Computed values

RPBE gives ZrO₂ in #29 (polar orthorhombic cell, lattice parameters b < c < a, shear along [001] on (110), other stresses fully relaxed) (remark: the same calculation in r2SCAN missed its lab check; the functionals may not fail in the same way; the crystal gives way abruptly) an ideal shear strength (first peak of the true stress) of 1.69 GPa. RPBE predicts that GaSb in #216 (shear plane (111), shear direction [11-2], constant isotropic confining pressure 4 GPa, all other stresses relaxed, stress and strain zeroed after pressurization) (remark: not checked against measurements) has an ideal shear strength (first peak of the true stress) of 3.03 GPa and an engineering shear strain at the peak stress of 21 %. r2SCAN predicts that CoSn in P6/mmm (CoSn-type structure, in shear on (0001) along [-12-10], other stresses relaxed) (remark: this method missed its lab check; run without spin, though a magnetic state lies lower at the highest stress) has an ideal shear strength (first peak of the true stress) of 12.6 GPa and a ratio of the ideal strength to the shear modulus of 0.157. HSE06 on r2SCAN geometries gives CdS in P63mc (wurtzite structure, in shear on (10-10) along [-12-10], other stresses relaxed) (remark: the same calculation in r2SCAN missed its lab check) an ideal shear strength (estimated at r2SCAN's peak strain) of 3.25 GPa. RPBE gives ZrN in Fm-3m (under a constant hydrostatic pressure of 4 GPa, in shear on (110) along [1-10], other stresses relaxed, stress and strain counted from the hydrostatic state) (remark: not checked against measurements; in r2SCAN an instability sets in before the peak) an ideal shear strength (first peak of the true stress) of 25.0 GPa and an engineering shear strain at the peak stress of 17.5 %. HSE06 on r2SCAN geometries gives GaP in #216 (sheared along [1-10] on (111), cell otherwise free to relax) (remark: the same calculation in r2SCAN missed its lab check; a rough estimate, from a coarse k-mesh) an ideal shear strength (estimated at r2SCAN's peak strain) of 10.3 GPa. RPBE gives ZnO in #186 (wurtzite phase, sheared on the (0001) plane in the [1-100] direction under 4 GPa constant confining pressure, remaining stresses relaxed, stress and strain measured from the hydrostatically compressed state) (remark: not checked against measurements) an ideal shear strength (first peak of the true stress) of 7.54 GPa and an engineering shear strain at the peak stress of 33.4 %. r2SCAN predicts that TaN in P-62m (ε-phase structure, in shear on (11-20) along [0001], other stresses relaxed) (remark: this method missed its lab check) has an ideal shear strength (first peak of the true stress) of 26.4 GPa and a ratio of the ideal strength to the shear modulus of 0.129.